Simulation summary

DD-PBE0 on HSE06 geometries predicts that the vacancy–Si complex (Vac(Al)–Si(Al)) in wurtzite AlN (charge -1, spin 1/2, about C1 symmetry, nucleus: Al with 4 N at 1.89 to 1.90 Å, 4.62 Å from the atom with the most spin) has a quadrupole coupling eQVzz/h of ²⁷Al of 1.70 MHz and a net spin on the atom (in its Voronoi cell) of 0.004 electrons.

DD-PBE0 on HSE06 geometries predicts that the Mg–Ge complex (Mg(Al)–Ge(Al)) in sapphire (Al₂O₃) (charge -1, spin 1/2, about C3 symmetry, nucleus: Al with 6 O at 1.84 to 1.99 Å, 3.5 Å from the atom with the most spin, mean of 3 alike) (remark: this charge is never the stable one) has a quadrupole coupling eQVzz/h of ²⁷Al of 2.31 MHz and a net spin on the atom (in its Voronoi cell) of 0.002 electrons.

PBEsol on HSE06 geometries gives the Be–Al complex (Be(Si)–Al(Si)) in 4H-SiC (4H polytype, charge 0, spin 1/2, on the hexagonal site of Si and the quasi-cubic site of Si, about Cs symmetry, nucleus: Al with 4 C at 1.95 to 2.08 Å, part of the defect, 4.46 Å from the atom with the most spin) (remark: the ground state is unsure; a mean over unlike nuclei or directions; may be spin-contaminated) a quadrupole coupling eQVzz/h of ²⁷Al of 9.26 MHz and a net spin on the atom (in its Voronoi cell) of 0.002 electrons.